## a-SiO2 with OH coverage of 4.1 nm⁻², N atom (in C6H16NSi; bonded to 2 C and Si; accepting an H bond from O) of the adsorbed product of the step O-H* + SiMe3(NEt2) → O-SiMe2(NEt2)* + CH4, coverage 0.69 per nm²
r2SCAN ΔSCF on r2SCAN+rVV10 geometries results
remark: not checked against measurements; one small patch, and a learned potential made the glass; the surface is metastable, as it has a lower form; the product may have lower forms
core-level N 1s binding-energy shift (relative to N bonded to 2 C and Si in gaseous SiMe3(NEt2)): 0.70 eV
initial-state part of the N 1s shift (relative to N bonded to 2 C and Si in gaseous SiMe3(NEt2)): 1.46 eV
final-state (screening) part of the N 1s shift (relative to N bonded to 2 C and Si in gaseous SiMe3(NEt2)): -0.76 eV